Simulation summary

Q: What does r2SCAN give for ScRh$_{2}$In (Fm$\bar{3}$m)?
A: The real part of the dielectric function at 633 nm is -3.9 and the Im(ε) at 633 nm is 14.

Q: What does r2SCAN give for La2Pd3AgSi4 (P-4m2)?
A: The real part of the dielectric function at 633 nm is -1.7 and the Im(ε) at 633 nm is 15.

Q: What does r2SCAN give for Mg$_{3}$Pd (Pmmn)?
A: The real part of the dielectric function at 633 nm is -12 and the Im(ε) at 633 nm is 14.

Task: estimate the r2SCAN result for Ca$_{4}$MgGa$_{3}$ (P4/mmm).
Answer: real part of the dielectric function at 633 nm -5.4 and Im(ε) at 633 nm 14

Q: What does r2SCAN give for Cu$_{2}$O$_{2}$F (I4/mmm)?
A: The real part of the dielectric function at 633 nm is -3.4 and the Im(ε) at 633 nm is 6.3.

Task: estimate the r2SCAN result for Au3Zn2Al (Cmmm).
Answer: real part of the dielectric function at 633 nm -18 and Im(ε) at 633 nm 24

Q: What does r2SCAN give for Ca3ScMg4 (P4/mmm)?
A: The real part of the dielectric function at 633 nm is -5.5 and the Im(ε) at 633 nm is 9.3.

Q: What does r2SCAN give for W$_{2}$Mo$_{3}$Si$_{3}$ (Ibam)?
A: The real part of the dielectric function at 633 nm is 0.48 and the Im(ε) at 633 nm is 22.

Q: What does r2SCAN give for CaCu$_{2}$ZnSi (Imm2)?
A: The real part of the dielectric function at 633 nm is -3.6 and the Im(ε) at 633 nm is 17.

Q: What does r2SCAN+rVV10 give for Ta$_{2}$PtSe$_{2}$S$_{4}$ (C2/m)?
A: The real part of the dielectric function at 633 nm is 11 and the Im(ε) at 633 nm is 4.1.

Q: What does r2SCAN+rVV10 give for Y$_{3}$AsTe$_{2}$ (Immm)?
A: The real part of the dielectric function at 633 nm is 2.4 and the Im(ε) at 633 nm is 3.4.

Q: What does r2SCAN+rVV10 give for Sr$_{9}$Sb$_{3}$N$_{2}$ (P$\bar{3}$m1)?
A: The real part of the dielectric function at 633 nm is 5.0 and the Im(ε) at 633 nm is 1.5.

Task: estimate the r2SCAN result for Rb$_{3}$Ag$_{2}$F$_{6}$ (I4/mmm).
Answer: real part of the dielectric function at 633 nm 1.1 and Im(ε) at 633 nm 0.37

Task: estimate the r2SCAN result for RhPdZn$_{6}$ (P4/mmm).
Answer: real part of the dielectric function at 633 nm -8.3 and Im(ε) at 633 nm 5.9

Task: estimate the r2SCAN result for BaMgIn$_{2}$Sn (Imm2).
Answer: real part of the dielectric function at 633 nm 6.2 and Im(ε) at 633 nm 25

Task: estimate the r2SCAN result for PaPdSi (P3m1).
Answer: real part of the dielectric function at 633 nm -1.4 and Im(ε) at 633 nm 27

Q: What does r2SCAN give for CaMg$_{2}$Pt$_{2}$ (I4/mmm)?
A: The real part of the dielectric function at 633 nm is 3.4 and the Im(ε) at 633 nm is 14.

Task: estimate the r2SCAN result for Sc$_{5}$In$_{2}$ (R$\bar{3}$m).
Answer: real part of the dielectric function at 633 nm -0.11 and Im(ε) at 633 nm 20

Task: estimate the r2SCAN result for Sc$_{4}$Zn$_{2}$Ga$_{5}$ (P2/m).
Answer: real part of the dielectric function at 633 nm 0.54 and Im(ε) at 633 nm 16

Q: What does r2SCAN give for Ba2Pt6InAs (R-3m)?
A: The real part of the dielectric function at 633 nm is 1.9 and the Im(ε) at 633 nm is 17.

Q: What does r2SCAN+U give for Ag2CrO2 (P-3m1)?
A: The real part of the dielectric function at 633 nm is 1.4 and the Im(ε) at 633 nm is 1.7.

Q: What does r2SCAN give for La2RuAgGa (P21/m)?
A: The real part of the dielectric function at 633 nm is -1.9 and the Im(ε) at 633 nm is 22.

Task: estimate the r2SCAN result for YGaAl (C2/m).
Answer: real part of the dielectric function at 633 nm 6.2 and Im(ε) at 633 nm 19

Q: What does r2SCAN give for Ba2Ga3Al4Si (P-4m2)?
A: The real part of the dielectric function at 633 nm is 6.3 and the Im(ε) at 633 nm is 29.

Q: What does r2SCAN give for BaAu$_{7}$Ge$_{2}$ (Cmmm)?
A: The real part of the dielectric function at 633 nm is -3.7 and the Im(ε) at 633 nm is 12.

Task: estimate the r2SCAN result for Pd2Se (C2/c).
Answer: real part of the dielectric function at 633 nm -9.1 and Im(ε) at 633 nm 18

Task: estimate the r2SCAN result for GdOs$_{2}$Si$_{2}$ (I4/mmm).
Answer: real part of the dielectric function at 633 nm 3.1 and Im(ε) at 633 nm 9.5

Q: What does r2SCAN give for TaNb$_{4}$Au (P2/m)?
A: The real part of the dielectric function at 633 nm is -9.0 and the Im(ε) at 633 nm is 27.

Q: What does r2SCAN give for VNiRh$_{2}$ (P4/mmm)?
A: The real part of the dielectric function at 633 nm is -13 and the Im(ε) at 633 nm is 55.

Task: estimate the r2SCAN result for PdPtCuIn (F$\bar{4}$3m).
Answer: real part of the dielectric function at 633 nm -7.8 and Im(ε) at 633 nm 11

Task: estimate the r2SCAN result for Cr2CoRh (I4/mmm).
Answer: real part of the dielectric function at 633 nm 3.6 and Im(ε) at 633 nm 28

Q: What does r2SCAN give for YAgGa (P$\bar{6}$2m)?
A: The real part of the dielectric function at 633 nm is 0.80 and the Im(ε) at 633 nm is 14.